According to optB88-vdW//r2SCAN+rVV10, SiHCl3 adsorbed on amorphous SiO₂ dried to 1.4 free OH per nm², with strained Si atoms exposed (1.45 nm² cell) (remark: not checked against measurements; one patch of a glass that a learned potential made; the slab has a lower form) has an energy change on adsorption of the intact molecule (negative if bound) of -0.74 eV.
At the optB88-vdW//r2SCAN+rVV10 level, (cyclopentadienyl)tris(dimethylamido)hafnium adsorbed on a full inhibitor layer of butyltrihydroxysilane (bound by Si(nBu)(OH)3 + OH* → SiC4H11O3* + H2O; 4.2 per nm²) on amorphous HfO₂ with 6.7 OH/nm² (1.19 nm² cell) (remark: not checked against measurements; one patch of a glass that a learned potential made; the reference layer relaxed to a lower form) shows an energy change on adsorption of the intact molecule (negative if bound) of -1.10 eV.
At the HSE06-D3(BJ)//r2SCAN+rVV10 level, butanethiol adsorbed on (0001) face of beta-Si₃N₄ with a mixed termination of 6.0 Cl and 6.0 NH per square nanometre (1.50 nm² cell) (remark: not checked against measurements) shows an energy change on adsorption of the intact molecule (negative if bound) of -0.43 eV.
According to r2SCAN+rVV10, tetrakis(tert-butoxo)hafnium adsorbed on a full inhibitor layer of 3-hexyne (bound by hexyne → C6H9* + ½ H2; 3.4 per nm²) on W(110) (clean surface) (1.48 nm² cell) (remark: not checked against measurements) has an energy change on adsorption of the intact molecule (negative if bound) of -0.86 eV.
At the rev-vdW-DF2//r2SCAN+rVV10 level, tetrakis(dimethylamido)hafnium adsorbed on a full inhibitor layer of butanal (bound by butanal → C4H7O* + ½ H2; 5.6 per nm²) on TiN(100) (clean surface) (1.78 nm² cell) (remark: not checked against measurements) shows an energy change on adsorption of the intact molecule (negative if bound) of -0.60 eV.
According to optB88-vdW//r2SCAN+rVV10, tetrakis(dimethylamido)hafnium adsorbed on a full inhibitor layer of 1,2,4-triazole (bound by triazole → C2H3N3*; 3.8 per nm²), less one molecule per cell, on Ru(0001) (clean surface) (1.57 nm² cell) (remark: not checked against measurements; it binds more strongly between the inhibitors) has an energy change on adsorption of the intact molecule (negative if bound) of -1.15 eV.
According to HSE06-D3(BJ)//r2SCAN+rVV10, MoCl5 adsorbed on a full inhibitor layer of pivalic acid (bound by tBuCOOH + OH* → C5H9O2* + H2O; 3.6 per nm²) on amorphous Al₂O₃ with 7.2 OH/nm² (1.11 nm² cell) (remark: not checked against measurements; one patch of a glass that a learned potential made; the slab has a lower form) has an energy change on adsorption of the intact molecule (negative if bound) of -0.52 eV.
At the r2SCAN+rVV10 level, HfCl4 adsorbed on a full inhibitor layer of trichloro(propyl)silane (bound by Si(nPr)Cl3 → SiC3H7Cl2* + Cl*; 2.0 per nm²) on Cu(111) (clean surface) (1.48 nm² cell) (remark: not checked against measurements; the adsorbed precursor has a lower state, perhaps behind a barrier) shows an energy change on adsorption of the intact molecule (negative if bound) of -0.45 eV.
According to rev-vdW-DF2//r2SCAN+rVV10, Mo(C6H6)2 adsorbed on Mo(110) (clean surface) (1.12 nm² cell) (remark: this method missed its lab check on desorption; a structure isn't fully relaxed; crowded by its periodic images; the adsorbed molecule has a nearly broken bond) has an energy change on adsorption of the intact molecule (negative if bound) of -4.00 eV.
At the r2SCAN+rVV10 level, GeCl4 adsorbed on a-Si₂N₂O with mixed termination (1.7 NH₂ + 3.4 OH + 3.4 NH per nm²) (1.18 nm² cell) (remark: not checked against measurements; includes a surface proton's move; one patch of a glass that a learned potential made; the slab has a lower form) shows an energy change on adsorption of the intact molecule (negative if bound) of -0.75 eV.